* HgIn2Se4 (space group I-4), holes: HSE06+SOC Seebeck coefficient at 900 K (doping 1e+18 per cm³) 677 μV/K, Seebeck coefficient at 900 K (doping 1e+19 per cm³) 480 μV/K, Seebeck coefficient at 900 K (doping 1e+20 per cm³) 292 μV/K, Seebeck coefficient at 900 K (doping 1e+21 per cm³) 134 μV/K
* BaCaMgBi2 (space group Cmc2_1): r2SCAN and r2SCAN+rVV10 highest polar longitudinal frequency 249 cm-1
* C16H12NiO12 (space group P-1): HSE06 electronic permittivity 3.10, refractive index 1.76, birefringence 0.462, reflectance below the gap 0.076, electronic polarisability 35.8 Å³ per formula unit
* La2MgO4 (space group I4/mmm), electrons as charge carriers: HSE06+SOC highest power factor over relaxation time (300 K) 3.0 ×10¹⁰ W/(m K² s), highest power factor over relaxation time (600 K) 8.4 ×10¹⁰ W/(m K² s), highest power factor over relaxation time (900 K) 15 ×10¹⁰ W/(m K² s)
* Ga2(HPO3)3 (space group P6_3/m), T/K = 600: r²SCAN cubic forces at classical thermal displacements percent of harmonic 20, four phonon percent of heat carrying phonons scattering 34, tunnelling percent of conductivity 34
* HfTiN2 (space group R-3m): PBEsol+SOC highest phonon energy 70 meV
* SrCu2O2 (space group I41/amd): r²SCAN mean phonon frequency (Sr) 126 cm-1, mean phonon frequency (Cu) 161 cm-1, mean phonon frequency (O) 399 cm-1
* Ca2Pt3O8 (space group R-3m): r²SCAN strongest Raman line 623 cm-1, strongest Raman line percent of area 35, strongest Raman line efficiency 490 ×10⁻⁹ per cm per sr, total Raman efficiency 1400 ×10⁻⁹ per cm per sr, mean electronic permittivity 5.20
* NdRuSi2 (space group P21/m): r²SCAN phonon energy below which half of the resistivity at 77 K lies 13 meV
* Sr2SiO4 (space group Fddd): r²SCAN rms displacement at 298 K (Sr, a) 0.095 Å, rms displacement at 298 K (Sr, b) 0.106 Å, rms displacement at 298 K (Sr, c) 0.083 Å, rms displacement at 298 K (Si, a) 0.076 Å, rms displacement at 298 K (Si, b) 0.094 Å, rms displacement at 298 K (Si, c) 0.076 Å
* BaGeB2Se6 (space group P1): r²SCAN (remark: signs depend on the cell's orientation) piezoelectric strain coefficient (d11) 2.0 pC/N, piezoelectric strain coefficient (d12) -2.3 pC/N, piezoelectric strain coefficient (d13) 1.6 pC/N, piezoelectric strain coefficient (d14) -3.2 pC/N, piezoelectric strain coefficient (d15) 3.0 pC/N, piezoelectric strain coefficient (d16) 23.2 pC/N
* Zn3Sn2O7 (space group Cmc2_1), T/K = 600: r²SCAN frequency below which heat is carried in 100 nm grains (50%) 67 cm-1, frequency below which heat is carried in 100 nm grains (90%) 236 cm-1
* ZnGa2Se4 (space group P-42m), electrons: HSE06+SOC highest power factor over relaxation time (300 K) 3.4 ×10¹⁰ W/(m K² s), highest power factor over relaxation time (600 K) 13 ×10¹⁰ W/(m K² s), highest power factor over relaxation time (900 K) 26 ×10¹⁰ W/(m K² s)
* In2AlMoO6 (space group R3), at 300 K: r2SCAN+U frequency below which heat is carried in 100 nm grains (50%) 88 cm-1, frequency below which heat is carried in 100 nm grains (90%) 170 cm-1
* DyAs (space group Fm-3m), electrons: r2SCAN+SOC (remark: The undoped crystal's own electrons and holes change the coefficient by 10 μV/K or more up to 10²⁰ per cm³ at 300 K, up to 10²¹ at 600 K and up to 10²¹ at 900 K, and the second set's often at heavier doping and lower temperature too. Those values hang on the overlap, and on giving electrons and holes the same relaxation time. r2SCAN can close a real gap. In the DFT code and without spin-orbit coupling, HSE06 gives these bands no gap) highest power factor over relaxation time (300 K) 1.8 ×10¹⁰ W/(m K² s), highest power factor over relaxation time (600 K) 7.2 ×10¹⁰ W/(m K² s), highest power factor over relaxation time (900 K) 16 ×10¹⁰ W/(m K² s)
* arsenopyrite-type RuSbTe (space group P2_1/c), T/K = 600: r²SCAN lattice thermal conductivity 8.6 W/(m K), isotopically pure lattice thermal conductivity 8.8 W/(m K), lattice thermal conductivity in 100 nm grains 5.6 W/(m K), lattice thermal diffusivity 4.7 mm²/s, isochoric heat capacity 1.83 MJ/(m³ K), heat capacity weighted anharmonic linewidth percent of frequency 0.58
* ZrSnTe (space group P4/nmm): PBEsol+SOC resistivity at 300 K (a) 26 μΩ cm, resistivity at 300 K (c) 170 μΩ cm
* LaNbO3(TeO3) (space group P-1), holes: HSE06+SOC (remark: The holes are so heavy that they may hop rather than move in bands, which the calculation assumes) highest power factor over relaxation time (300 K) 5.6 ×10¹⁰ W/(m K² s), highest power factor over relaxation time (600 K) 4.4 ×10¹⁰ W/(m K² s), highest power factor over relaxation time (900 K) 4.2 ×10¹⁰ W/(m K² s)
* Ag2InGaTe4 (space group I-4), mobile holes (h⁺): r2SCAN+SOC (remark: The undoped crystal's own electrons and holes change the coefficient by 10 μV/K or more up to 10¹⁸ per cm³ at 600 K and up to 10¹⁹ at 900 K, and the second set's often at heavier doping and lower temperature too. Those values hang on the gap, and on giving electrons and holes the same relaxation time. r2SCAN usually makes a gap too narrow. HSE06 gives these bands a gap of 0.93 eV) Seebeck coefficient at 300 K (doping 1e+18 per cm³) 412 μV/K, Seebeck coefficient at 300 K (doping 1e+19 per cm³) 234 μV/K, Seebeck coefficient at 300 K (doping 1e+20 per cm³) 102 μV/K, Seebeck coefficient at 300 K (doping 1e+21 per cm³) 32 μV/K
* X1-Gd2SiO5: HSE06 electronic permittivity 3.47, refractive index 1.86, birefringence 0.041, reflectance below the gap 0.091, electronic polarisability 11.2 Å³ per formula unit; vs measured: refractive index = 1.85
* Ag2AlTe3 (space group Cc): r2SCAN+rVV10 mean phonon frequency (Ag) 89 cm-1, mean phonon frequency (Al) 268 cm-1, mean phonon frequency (Te) 105 cm-1
* Bi3InS6 (space group R3m): r2SCAN+rVV10 highest mode slope 4.8 cm-1/GPa, highest mode Gruneisen parameter 0.53, least Gruneisen parameter of modes from 50 cm-1 -0.06, bulk modulus 31 GPa
* MgHg2CdS4 (space group I-42m): r²SCAN band edge's slope at 300 K (conduction edge at a fixed lattice) -0.05 meV/K, band edge's zero point shift (conduction edge at a fixed lattice) -34 meV, band edge's shift at 300 K (conduction edge at a fixed lattice) -39 meV
* Ag2HgSnTe2Se2 (space group Fmm2), electrons as charge carriers: r2SCAN+SOC (remark: The undoped crystal's own electrons and holes change the coefficient by 10 μV/K or more up to 10¹⁹ per cm³ at 300 K, up to 10¹⁹ at 600 K and up to 10²⁰ at 900 K, and the second set's often at heavier doping and lower temperature too. Those values hang on the overlap, and on giving electrons and holes the same relaxation time. r2SCAN can close a real gap. HSE06 gives these bands a gap of 0.12 eV) Seebeck coefficient at 300 K (doping 1e+18 per cm³) -43 μV/K, Seebeck coefficient at 300 K (doping 1e+19 per cm³) -112 μV/K, Seebeck coefficient at 300 K (doping 1e+20 per cm³) -45 μV/K